Calculated properties

BiNbO₄ (C2/c, No. 15); hybrid DFT (HSE06); computed bandgap 3.78 eV; vs lab value: BiNbO4 (phase not stated): band gap = 3.5 eV